Computed values

A carbon substitutional on silicon paired with a nitrogen vacancy defect in β-Si3N4 (P63/m, No. 176) (on the N site with 3 Si neighbours at a mean 1.74 Å, net spin 1 μB at charge -2 and 0 μB at charge -3, in a metastable form at charge -3) was studied in r²SCAN + one-dimensional multiphonon theory with HSE06 coupling (remark: the same atoms are lower as another defect; the repulsion is overstated; such values missed their lab check badly, and real capture can be far faster), where its electron-capture cross section of the -2 charge state at room temperature, direct multiphonon process equals 1.2e-22 cm².
Within r²SCAN + one-dimensional multiphonon theory with HSE06 coupling, an aluminum substitutional on hafnium in HfO2 (Pca21, No. 29) (net spin 2 μB at charge +1 and 1 μB at charge 0) (remark: the same atoms are lower as another defect; one charge would lose its carrier to a band; from an extrapolated curve; such values missed their lab check badly, and real capture can be far faster) is found to have a direct NMP hole capture cross section, 300 K, charge state 0 of 4.8e-19 cm².
Within HSE06 + one-dimensional multiphonon theory, an oxygen vacancy defect paired with an oxygen vacancy defect in ordered Hf0.5Zr0.5O2 (Pc, No. 7) (on the O site with 2 Hf + 2 Zr neighbours at a mean 2.19 Å and the O site with 2 Hf + 2 Zr neighbours at a mean 2.19 Å, net spin 1 μB at charge -1 and 0 μB at charge -2, in a metastable form at charge -2) (remark: one charge is never the lowest (negative U); such values missed their lab check badly, and real capture can be far faster) is found to have an electron-capture cross section of the -1 charge state at room temperature, direct multiphonon process of 5.3e-17 cm², an electron-capture cross section of the -1 charge state at 150 K, direct multiphonon process of 1.8e-17 cm², an electron-capture cross section of the -1 charge state at 450 K, direct multiphonon process of 8.2e-17 cm², an electron capture coefficient C_n at room temperature by direct multiphonon capture, initial charge state -1 of 4.6e-10 cm³/s and an activation energy of the electron capture cross-section near 300 K, charge state -1 of 0.03 eV.
Sc on Ge's site in rutile GeO2 (P42/mnm) (net spin 1 μB at charge 0 and 0 μB at charge -1) was studied in DD-r²SCAN + one-dimensional multiphonon theory with HSE06 coupling (remark: the carrier changes its orbital on the way; from an extrapolated curve; near or past the s-wave limit, so it only shows fast capture; such values missed their lab check badly, and real capture can be far faster), where its direct NMP hole capture cross section, 300 K, charge state -1 equals 1.1e-12 cm².
A nitrogen substitutional paired with a tin substitutional in Si (net spin 1 μB at charge 0 and 0 μB at charge -1) was studied in r²SCAN + one-dimensional multiphonon theory with HSE06 coupling (remark: such values missed their lab check badly, and real capture can be far faster), where its electron-capture cross section of the 0 charge state at room temperature, direct multiphonon process equals 1.4e-14 cm².
A gallium substitutional on aluminum paired with a hydrogen interstitial in alpha-Al2O3 (R-3c, No. 167) (net spin 1 μB at charge 0 and 0 μB at charge -1) was studied in HISS + one-dimensional multiphonon theory with HSE06 coupling (remark: one charge is never the lowest (negative U); other routes probably dominate; such values missed their lab check badly, and real capture can be far faster), where its direct NMP hole capture cross section, 300 K, charge state -1 equals 1.1e-23 cm².
An oxygen substitutional on nitrogen paired with a hydrogen interstitial in AlN (net spin 0 μB at charge +2 and 1 μB at charge +1, in a metastable form at charge +2) was studied in HISS + one-dimensional multiphonon theory with HSE06 coupling (remark: one charge is never the lowest (negative U); the pair isn't bound at some charges; the carrier changes its orbital on the way; one vibration describes it poorly; from an extrapolated curve; near or past the s-wave limit, so it only shows fast capture; such values missed their lab check badly, and real capture can be far faster), where its electron-capture cross section of the +2 charge state at room temperature, direct multiphonon process equals 1.7e-13 cm².
Within r²SCAN + one-dimensional multiphonon theory with HSE06 coupling, a ruthenium interstitial in 4H-SiC (P63mc, No. 186) (net spin 0 μB at charge +2 and 1 μB at charge +1) (remark: the carrier changes its orbital on the way; from an extrapolated curve; other routes probably dominate; such values missed their lab check badly, and real capture can be far faster) is found to have an electron-capture cross section of the +2 charge state at room temperature, direct multiphonon process of 1.6e-15 cm².
Within HSE06 + one-dimensional multiphonon theory, an aluminum substitutional on zinc paired with a zinc vacancy defect in InGaZnO4 (P2/m, No. 10) (with its cations ordered, net spin 1 μB at charge 0 and 0 μB at charge -1) (remark: one charge is never the lowest (negative U); the carrier changes its orbital on the way; such values missed their lab check badly, and real capture can be far faster) is found to have an electron-capture cross section of the 0 charge state at room temperature, direct multiphonon process of 8.2e-18 cm², an electron-capture cross section of the 0 charge state at 150 K, direct multiphonon process of 2.5e-18 cm², an electron-capture cross section of the 0 charge state at 450 K, direct multiphonon process of 1.6e-17 cm², an electron capture coefficient C_n at room temperature by direct multiphonon capture, initial charge state 0 of 1.9e-10 cm³/s and an activation energy of the electron capture cross-section near 300 K, charge state 0 of 0.05 eV.
Within DD-r²SCAN + one-dimensional multiphonon theory with HSE06 coupling, a scandium substitutional on gallium paired with a nitrogen self-interstitial in GaN (net spin 2 μB at charge +1 and 1 μB at charge 0) (remark: such values missed their lab check badly, and real capture can be far faster) is found to have a direct NMP hole capture cross section, 300 K, charge state 0 of 5.7e-16 cm².
Within HSE06 + one-dimensional multiphonon theory, a hydrogen interstitial paired with an oxygen self-interstitial in bixbyite In2O3 (Ia-3, No. 206) (net spin 1 μB at charge 0 and 0 μB at charge -1) (remark: one charge is never the lowest (negative U); depends on where the coupling is taken; such values missed their lab check badly, and real capture can be far faster) is found to have an electron-capture cross section of the 0 charge state at room temperature, direct multiphonon process of 1e-16 cm², an electron-capture cross section of the 0 charge state at 150 K, direct multiphonon process of 1.3e-16 cm², an electron-capture cross section of the 0 charge state at 450 K, direct multiphonon process of 8.3e-17 cm², an electron capture coefficient C_n at room temperature by direct multiphonon capture, initial charge state 0 of 2.6e-09 cm³/s and an activation energy of the electron capture cross-section near 300 K, charge state 0 of -0.01 eV.
Within HSE06 + one-dimensional multiphonon theory, a nitrogen substitutional on oxygen in anatase (TiO2) (net spin 0 μB at charge +1 and 1 μB at charge 0, in a metastable form at charge +1) (remark: one charge is never the lowest (negative U); a lower electronic state was found; the host also self-traps holes; such values missed their lab check badly, and real capture can be far faster) is found to have a direct NMP hole capture cross section, 300 K, charge state 0 of 3.1e-15 cm², a direct NMP hole capture cross section, 150 K, charge state 0 of 4.6e-15 cm², a direct NMP hole capture cross section, 450 K, charge state 0 of 2.4e-15 cm², a direct multiphonon hole capture coefficient at room temperature for the defect in charge state 0 of 2.9e-08 cm³/s and an E_a(σ_p) near 300 K, q = 0 before capture of -0.02 eV.